At the PBEsol+D3(BJ) level, Rb4AlIn3Bi4H4 (space group P3m1) (remark: doubtful: it includes the strain energy of another functional's geometry) shows an energy of mixing from RbInBiH and RbAlBiH in the P3m1 structure of -0.504 meV/atom.